First-principles data

La6As2P3S [C2/m] by r2SCAN+rVV10 -> number of electrons in occupied 5d states per La atom 1.9, number of electrons in occupied 4f states per La atom 0.2, DOS-weighted average of E − E_F over occupied La 4f states -2.01 eV, number of electrons in occupied 4s states per As atom 1.5, DOS-weighted average of E − E_F over occupied As 4s states -10.14 eV, number of electrons in occupied 4p states per As atom 3.8
Li2Mg2IrAuIn2 [P-4m2] by r2SCAN -> number of electrons in occupied 5p states per In atom 3.0, DOS-weighted average of E − E_F over occupied In 5p states -2.89 eV
Sr₄SBr₆ [P4₂/nmc, #137] by r2SCAN+rVV10 -> formation energy -2.39 eV/atom
LaScAu4Al2 [R-3m] by r2SCAN -> imaginary dielectric function ε_2 (interband only) at 0.5 eV 52, imaginary dielectric function ε_2 (interband only) at 0.75 eV 47, imaginary dielectric function ε_2 (interband only) at 1 eV 32, imaginary dielectric function ε_2 (interband only) at 1.25 eV 31, imaginary dielectric function ε_2 (interband only) at 1.5 eV 24, imaginary dielectric function ε_2 (interband only) at 2 eV 13
Ag₆Mo₁₀O₃₃ [P1̄, #2] by HSE06 -> calculated minimum direct band gap 3.15 eV, calculated band-gap energy (incl. SOC) 3.07 eV
BaAm(PO₄)₂ [C2/c, #15] by r2SCAN shifted to the HSE06 gap -> calculated onset–gap separation (E_onset − E_gap) 0.05 eV, photon energy at which the direct absorption coefficient reaches 10 μm⁻¹ 2.77 eV, direct absorption coefficient at 589 nm 0.75 per μm, limiting efficiency of a 0.5-micrometre-thick solar cell based on the direct absorption spectrum 19.6 %
Ag3ZrF7 [Cm] by r2SCAN -> effective electron mass at 5° to the a* axis 0.59 m_0, effective mass of electrons along the crystallographic b axis 0.74 m_0, effective electron mass at 5° to the c direction 0.83 m_0
Ca₃Mg₉Zn₂ [Immm, #71] by r2SCAN -> Fermi-level density of states 0.55 per eV per atom
HgTl [Pm3̄m, #221] by r2SCAN -> number of electrons in occupied 5d states per Hg atom 9.9, DOS-weighted average of E − E_F over occupied Hg 5d states -7.35 eV, number of electrons in occupied 6s states per Tl atom 1.8, DOS-weighted average of E − E_F over occupied Tl 6s states -5.92 eV, number of electrons in occupied 6p states per Tl atom 1.8, DOS-weighted average of E − E_F over occupied Tl 6p states -3.28 eV
Ag₂Au₂Zn₇ [C2/m, #12] by r2SCAN -> 4d-projected local density of states at the Fermi level per eV per silver atom 0.033, 5d-projected local density of states at the Fermi level per eV per gold atom 0.049, 3d-projected local density of states at the Fermi level per eV per zinc atom 0.005
NaZnP [P4/nmm] by r2SCAN shifted to the HSE06 gap -> long-wavelength refractive index 2.79, ε_∞ 7.77, n(589 nm) 3.10, Δn (long-wavelength limit) 0.146, refractive-index anisotropy at 589 nm 0.241, photon energy at which the direct absorption coefficient reaches 1 μm⁻¹ 2.29 eV
LaIrSn [P6̄2m, #189] by r2SCAN -> imaginary dielectric function ε_2 (interband only) at 3 eV 17, imaginary dielectric function ε_2 (interband only) at 5 eV 12